First-principles data

WC run on Sr2Mg5Si3 (P4mm) finished: formation enthalpy = -0.30 eV/atom
rSCAN run on Ca3GeO5 (P-43m, No. 215) finished: formation enthalpy = -2.75 eV/atom
DFT (LDA) run on In4Se3S (P3m1, No. 156) (remark: doubtful: it includes the strain energy of another functional's geometry) finished: formation enthalpy = -0.50 eV/atom
hybrid DFT (HSE06) run on Cu3PSe4 (copper selenophosphate) (I-42m, No. 121) finished: formation enthalpy = -0.27 eV/atom
rMS-RPBEl run on TiCoAl (P-62m) (remark: doubtful: it includes the strain energy of another functional's geometry) finished: formation enthalpy = -0.51 eV/atom
DFT (r2SCAN) run on CoC6N6H3 (cobalticyanic acid) (P-31m, No. 162) finished: formation enthalpy = 0.25 eV/atom
DFT (r2SCAN) run on In5As2Sb3 (Immm, No. 71) finished: formation enthalpy = -0.07 eV/atom
DFT (r2SCAN) run on Hf4FeIr3 (I4/mmm, No. 139) (remark: doubtful) finished: formation enthalpy = -0.81 eV/atom